Calculations on an O atom (bonded to 4 Zn; 3.11 Å from the defect) at an O vacancy holding one H (charge +1; as H on metal; the missing O was bonded to 4 Zn; nearest metals Zn at 1.9 Å, Zn at 2.0 Å, Zn at 2.1 Å, Zn at 3.1 Å and Zn at 3.1 Å) in amorphous In-Zn oxide (In:Zn = 1:5) with DFT-r2SCAN (remark: not checked against measurements; a learned potential made the glass; without the cell's charged background, about 0.2 eV higher per unit of positive charge; with the core hole its sign may differ) yield an initial-state O 1s binding-energy shift (relative to its element's mean in the defect-free film) of 0.16 eV and an initial-state O 1s binding-energy shift (relative to the same atom without the defect) of -0.12 eV.

With r²SCAN+rVV10, we obtain for SiMe3Cl adsorbed on Pt(111), with a quarter layer of O in fcc hollows (2×2) (molecularly adsorbed at 0.94 per nm²) (remark: not checked against measurements; at best metastable, as a reacted form is lower in r2SCAN+rVV10) an adsorption energy (negative if bound) of -0.77 eV.

With TASK on r²SCAN geometries, we obtain for InP (F-43m) with Y on 6.25% of the In sites (1.2×10²¹ cm⁻³) (periodic array of neutral dopants, at the undoped r2SCAN+rVV10 lattice, no spin-orbit coupling) (remark: not checked against measurements) a dopant scattering potential for electrons (rms matrix element times cell volume, between states 1.07 Å⁻¹ apart and 0.81 eV from the band edge) of 72 eV Å³.

Calculations on Ru(cyclo[CH2CHCHCHCHCH]) adsorbed on Ru(0001) precovered with 3.9 CO per nm² (slab area 1.02 × 10⁻¹⁴ cm² per cell) with rev-vdW-DF2 yield a net Bader charge on the adsorbate of 0.34 e, a work function change on adsorption of -0.98 eV and a highest harmonic wavenumber of the adsorbate of 3112 cm-1.